rhombohedral La2NiMnO6 in R-3
functional: r2SCAN+U
conduction-band effective mass: 1.30 m_0